Simulation summary

We ran DFT-r2SCAN on Mn2CaAs2 (P-3m1) and found that its field gradient Vzz (Ca) is -0.21 ×10²¹ V/m², its field gradient's asymmetry (Ca) is 0.00, its quadrupole coupling size (Ca) is 0.210 MHz, its highest NQR line (Ca) is 0.045 MHz, its field gradient Vzz (Mn) is -1.13 ×10²¹ V/m² and its field gradient's asymmetry (Mn) is 0.00.
When Pt2Nb5Ti (P-4m2) is calculated with DFT-r2SCAN, the states at Fermi level with spin-orbit coupling is 0.80 per eV per atom and the cohesive energy with spin-orbit coupling is 6.37 eV/atom.
When Ag3Zn4In (Pmma) is calculated with DFT-r2SCAN, the electrons per atom (filled shells, Ag 4d) is 9.8, the band centre from the Fermi level (filled shells, Ag 4d) is -5.43 eV, the electrons per atom (filled shells, Zn 3d) is 10, the band centre from the Fermi level (filled shells, Zn 3d) is -7.92 eV, the electrons per atom (filled shells, In 5s) is 1.6 and the band centre from the Fermi level (filled shells, In 5s) is -6.19 eV.
When Pd2Y3Ge3 (Cmcm) is calculated with DFT-r2SCAN, the mean Bader basin volume (Y) is 15.9 Å³, the mean Bader basin volume (Pd) is 22.7 Å³ and the mean Bader basin volume (Ge) is 23.4 Å³.
When ordered Ta5Te0.5Se1.5 (P4mm) is calculated with r²SCAN+rVV10, the mean Bader basin volume (Ta) is 17.0 Å³, the mean Bader basin volume (Te) is 28.8 Å³ and the mean Bader basin volume (Se) is 24.0 Å³.
When PbNiS2O8 (C2/m) is calculated with r²SCAN+U, the electron effective mass is 7.10 electron masses.
We ran DFT-r2SCAN on In2Au3Sr2 (Cmcm) and found that its elastic constant (C11) is 88.6 GPa, its elastic constant (C12) is 42.4 GPa, its elastic constant (C13) is 52.4 GPa, its elastic constant (C22) is 105 GPa, its elastic constant (C23) is 43.1 GPa and its elastic constant (C33) is 85.0 GPa.
We ran DFT-r2SCAN on Al3Pd (P21/m) and found that its mean Bader basin volume (Pd) is 29.2 Å³ and its mean Bader basin volume (Al) is 11.1 Å³.